Calculated properties

Experimentally, Bi (phase not stated) has a band gap of 0.8 eV (monolayer, planar honeycomb bonded to SiC(0001), topologically nontrivial gap). Calculations on simple cubic Bi with PBE+D3 yield a computed band gap of 0.00 eV.